monoclinic ordered NaCd₀.₅Zn₀.₅F₃ (space group P2₁/c) by a symmetry test for polarity (on r2SCAN's structure) => intrinsic coercive field 0.0 MV/cm
monoclinic H₅O₂F (space group P2₁) by a switching path (energies and Berry phases in r2SCAN+rVV10) => intrinsic coercive field 58.6 MV/cm
Sb2AsF9 (space group Ama2) by a switching path (energies and Berry phases in r2SCAN) => intrinsic coercive field 25.7 MV/cm
ScO(OH) (space group R3m) by a switching path (energies and Berry phases in r2SCAN+rVV10) => intrinsic coercive field 14.0 MV/cm
monoclinic iron indium oxide Fe₂InO₄ (space group C2/m) by a symmetry test for polarity (on r2SCAN's structure) => intrinsic coercive field 0.0 MV/cm
Na2Ti2O5 (space group C2/m) by a symmetry test for polarity (on r2SCAN's structure) => intrinsic coercive field 0.0 MV/cm
monoclinic SrCa₂C₃S (space group P2₁) by a switching path => intrinsic coercive field 20.7 MV/cm
rhombohedral gallium oxyhydroxide (space group R3m) by a switching path (energies and Berry phases in r2SCAN) => intrinsic coercive field 9.7 MV/cm
tetragonal tungsten bronze Sr₃TiNb₄O₁₅ (space group P4bm) by a switching path (energies and Berry phases in r2SCAN) => intrinsic coercive field 2.4 MV/cm
orthorhombic cesium neodymium niobium oxide CsNdNb₂O₇ (space group Pmc2₁) by a switching path (energies and Berry phases in r2SCAN) => intrinsic coercive field 9.3 MV/cm